DFT results

[r²SCAN ΔSCF on r²SCAN+rVV10 geometries] bare, unpassivated amorphous Al₂O₃, C atom (in C2H3O2; bonded to 3 H and C) of reacted acetic acid (split into C2H3O2 (on Al) and H (on O)), adsorbate coverage of 0.90 per nm² (remark: not checked against measurements; one small patch, and a learned potential made the glass; other products may be lower): core-level C 1s binding-energy shift (relative to C bonded to 3 H and C in gaseous AcOH) = -0.53 eV, initial-state part of the C 1s shift (relative to C bonded to 3 H and C in gaseous AcOH) = 0.19 eV, final-state (screening) part of the C 1s shift (relative to C bonded to 3 H and C in gaseous AcOH) = -0.72 eV
[DFT-LDA] rutile TiO2 with 1 Ga for Ti and 1 P for Ti in 16 formula units, lowest arrangement found, stress-free, space group P1, the ideal rutile cell's axes a ≤ b, single domain at 0 K and fixed strain (remark: the same calculation in r2SCAN+rVV10 missed its lab check; the rutile cell can't hold a distortion that may lower it; the cell is polar, so this may be a frozen ferroelectric's response; undoped rutile TiO2 comes out much too soft): mean static permittivity = 123, static permittivity along a = 104, static permittivity along b = 109, static permittivity along c = 156
[r2SCAN meta-GGA] amorphous oxide of In and Ga in the atomic ratio 1:5, O atom (bonded to 1 In and 2 Ga; 3.58 Å from the defect) at an O vacancy holding one H (charge +1; as H on metal; the missing O was bonded to 1 In and 2 Ga; nearest metals Ga at 1.9 Å, Ga at 2.1 Å, In at 2.2 Å, Ga at 3.6 Å and Ga at 3.6 Å) (remark: such values missed their lab check; a learned potential made the glass): quadrupole coupling C_Q of ¹⁷O = 6.11 MHz, field-gradient asymmetry η = 0.35
[r²SCAN ΔSCF on HSE06 geometries] HfO2/SiO2 on Si(001), O atom (bonded to 1 Si at 1.62 Å and 1 Sb at 2.01 Å with an angle of 148°; bonded to the added Sb; 0.1 Å into the amorphous SiO2 from the Si/SiO2 interface at the channel's upper face) at a Si dangling bond (backed by two Si and one O) with Sb in place of the Si (charge 0; 0.3 Å into the Si from the Si/SiO2 interface at the channel's upper face) in a stack (remark: atoms' shifts narrowly missed their lab check; one small model of the interface): core-level O 1s binding-energy shift (relative to the mean line inside the amorphous SiO2 on the channel's upper face without the defect) = -1.90 eV